Computed values

IrBi3O7 (Cmcm)
functional: r2SCAN
number of 2p electrons per oxygen atom in filled states: 4.9
DOS-weighted average of E − EF over occupied O 2p states: -4.03 eV

Sn4Rh4Sr3 (I-43m)
functional: r2SCAN
avg. Bader vol. (Sr): 20.4 Å^3
avg. Bader vol. (Rh): 23.1 Å^3
avg. Bader vol. (Sn): 28.3 Å^3

C16H4N2S2F6 (P-1)
functional: r²SCAN+rVV10
shear elastic modulus: 7.4 GPa
modulus of elasticity: 19.2 GPa
Poisson coefficient: 0.30
density: 1.94 g/cm^3
B: 13.8 GPa
elastic anisotropy index Aᵁ: 5.7

AlAg2Cl6 (C2/c)
functional: r²SCAN+rVV10
D(EF): 0.34 per eV per atom